Simulation summary

Task: estimate the r2SCAN result for CuMnSnS4 (space group Imma) (remark: metallic, and in good metals electrons carry most of the heat).
Answer: bulk over shear modulus 2.74, longitudinal sound speed 5.17 km/s, transverse sound speed 2.56 km/s, mean sound speed 2.87 km/s, Debye temperature 319 K and minimum lattice thermal conductivity 0.80 W/(m K)

Task: estimate the r2SCAN result for Y6Rh2C (space group P21/c).
Answer: plasma frequency 1.68 eV, rms Fermi velocity 2.07 ×10⁵ m/s, resistivity times mean free path 38.4 ×10⁻¹⁶ Ω m², lowest plasma frequency 1.51 eV, highest plasma frequency 1.79 eV and resistivity times mean free path along best axis 34.2 ×10⁻¹⁶ Ω m²

Q: What does r2SCAN give for tetragonal K<sub>2</sub>(N<sub>3</sub>)I (space group P4/mbm)?
A: The hole mass (in the ab plane) is 0.81 m_e and the hole mass (along c) is 15 m_e.

Q: What does r2SCAN give for rhombohedral Y<sub>2</sub>Pd<sub>3</sub>Au<sub>3</sub> (space group R32)?
A: The plasma frequency is 4.27 eV, the rms Fermi velocity is 5.20 ×10⁵ m/s, the resistivity times mean free path is 15.1 ×10⁻¹⁶ Ω m², the lowest plasma frequency is 4.20 eV, the highest plasma frequency is 4.31 eV and the resistivity times mean free path along best axis is 14.7 ×10⁻¹⁶ Ω m².

Task: estimate the HSE06 result for Ba2PaNpO6 (space group Fm-3m).
Answer: computed band gap 0.75 eV

Task: estimate the r2SCAN+rVV10 result for orthorhombic CsAcHgSe₃ (space group Cmcm, no. 63).
Answer: mean Bader basin volume (Cs) 38.9 Å³, mean Bader basin volume (Hg) 25.7 Å³, mean Bader basin volume (Ac) 25.4 Å³ and mean Bader basin volume (Se) 39.3 Å³

Q: What does r2SCAN give for tetragonal TiNb<sub>3</sub> (space group P4/mmm)?
A: The formation energy is 0.04 eV per atom.

Task: estimate the r2SCAN with spin–orbit coupling result for trigonal AgMgRhF<sub>6</sub> (space group P-31c).
Answer: valence spin splitting 0.00 meV, valence spin splitting coefficient α 0.00 eV Å, conduction spin splitting 0.00 meV and conduction spin splitting coefficient α 0.00 eV Å